Calculated properties

SevenNet-0 (machine-learned potential) gives Eu3ScPt4 (P4/mmm) a K<sub>0</sub> of 80 GPa.